DFT results

PH3/O-terminated TiN(111), the O filling every site of the would-be next N layer, non-dissociative adsorption, θ = 1.08 nm⁻² / r2SCAN+rVV10 (remark: an idealized termination) / closest nonbonded contact between adsorbate P and surface Ti 3.99 Å / maximum change in P–H bond length upon adsorption 0.001 Å